PBE predicts that triclinic MgSn3Ge2Si2N8 [P1, No. 1] (remark: doubtful: the cell and its end members may not have kept one structure) has an energy of mixing from Mg2GeSiN4 and Sn2GeSiN4 in the Pc structure of 86.59 meV/atom.
PBEsol gives a (100) slab of orthorhombic Ta2O5 (tantalum(V) oxide) [Pmmn, No. 59] (9.6 Å film) a surface energy of 0.82 J/m².